Formula & Symmetry & Theory & Formation energy from the elements [eV/atom] \\
\hline
WSeS (tungsten sulfoselenide) & R3m & r2SCAN meta-GGA & -0.75 \\
O6 Rb3 Te1 Y1 & R-3c & r2SCAN meta-GGA & -2.06 \\
LiCdInO3 & Imm2 & r2SCAN meta-GGA & -1.69 \\
ZnSb2O4 & Pnma & r²SCAN+rVV10 & -1.48 \\
Hf1 Te1 & P-6m2 & r2SCAN meta-GGA & -0.77 \\
Al1 Cu1 Ni2 Pt9 Zn3 & Pmmm & r2SCAN meta-GGA & -0.45 \\
Ca3GeSe2S2 & P31 & r²SCAN+rVV10 & -1.85 \\
O5 Sn2 W1 & Cmcm & DFT (PBEsol) & -1.67 \\
K1 Nb1 Se2 & P2$_1$/m & r²SCAN+rVV10 & -1.16 \\
Ni1 Rh2 Ti1 & P4/mmm & r2SCAN meta-GGA & -0.61 \\
Ag2CdSnSe2S2 & Pc & r²SCAN+rVV10 & -0.41 \\
N3 Sc1 W1 & I4/m & r2SCAN meta-GGA & -1.03 \\
Ca$_2$As$_2$O$_7$ (calcium pyroarsenate) & P2$_1$ & r2SCAN meta-GGA & -2.27 \\
N2 Sr1 Zr1 & R-3m & r²SCANh & -1.57 \\
Co1 Nb1 O12 Ta2 Ti2 & Cmm2 & r2SCAN meta-GGA & -2.91 \\
Na3PoF & Pm-3m & r²SCAN+rVV10 & -1.77 \\
Ti6NiPd & Pm-3 & r2SCAN meta-GGA & -0.26 \\
Ga5 Sc2 Te2 & I4/mmm & r2SCAN meta-GGA & -0.59 \\
Ac3 Cu4 Si4 & I4/mmm & r2SCAN meta-GGA & -0.49 \\
Sr5CaFe4O12 & Amm2 & r²SCAN+U & -2.54 \\
TlScHf2S6 & P-31m & r2SCAN meta-GGA & -1.74 \\
Cu3 P1 S1 Se3 & Pmn2$_1$ & r2SCAN meta-GGA & -0.25 \\
Cu1 K1 O4 Pb1 Sr2 & P-1 & r2SCAN meta-GGA & -1.89 \\
Ga2 Li2 Mg1 N8 Sr4 Zn3 & P1 & r2SCAN meta-GGA & -0.65 \\